Computed values

compound, symmetry, case, functional, theoretical energy gap [eV], experiment
Y₂Ni₂Te₃O₁₂, "C2/m, monoclinic", -, r²SCAN+U, 2.7, -
Cd₂TeSe, "Pmc2₁, orthorhombic", -, G0W0 with spin-orbit coupling, 1.5, -
Mo₂OBr₂, "C2/m, monoclinic", -, r²SCAN+U+rVV10, 2.3, -
Al₂Ge₃N₄, "P2₁, monoclinic", -, r²SCAN, 1.7, -
K₂Na₂CdSbAs, "R3m, rhombohedral", -, HSE06, 1.0, -
CsZn₄Fe₅S₁₂, "P1, triclinic", -, HSE06, 2.2, -
K₈SrCaW₄ReO₂₀(AsO₄), "P1, triclinic", -, HSE06, 4.3, -
GeTaO₄, "Pmmn, orthorhombic", -, r²SCAN, 3.4, -
Ni2N3O3F7, P1, -, HSE06, 2.5, -
Cu₂ReCl₆, "P-31c, trigonal", -, HSE06, 2.3, -
BiTa₂S₇, "P-1, triclinic", -, r²SCAN+rVV10, 0.2, -
SrCa₂LaNiFeNb₂O₁₂, "Cc, monoclinic", -, HSE06, 3.0, -
V4SiAs4, P4/mmm, -, r²SCAN+rVV10, 0.0, -
cubic zirconia, "Fm-3m, cubic", -, HSE06, 5.0, "band gap = 5.8 eV (cubic fluorite, indirect)"
CdV₂O₆ (cadmium metavanadate), "Pbcn, orthorhombic", -, r²SCAN, 2.6, -
Ge₃Se₇, "P-1, triclinic", -, r²SCAN+rVV10, 0.7, Ge3Se7 (amorphous): optical gap = 2.17 eV (bulk glass)
hexagonal lithium phosphide, -, -, HSE06, 1.3, -
Li₂₄Zr₆O₁₉(O₂)₅, "P1, triclinic", start: r²SCAN, GW (G₀W₀@r²SCAN), 5.5, -
GaTi₂TaO₈, "P2/m, monoclinic", -, r²SCANh, 3.5, -
Na₂Cd₁₂Se₂S₁₃, "P1, triclinic", -, HSE06, 1.3, -
Cu₇MgRh₆O₁₄, "P-1, triclinic", -, r²SCAN, 0.0, -
CoSn₂O₂F₃, "P2₁/c, monoclinic", -, r²SCAN+U+rVV10, 2.1, -
CrMoO₅, "P-1, triclinic", -, r²SCAN+U, 0.5, -
BaAcGe3, I-42d, -, HSE06, 0.0, -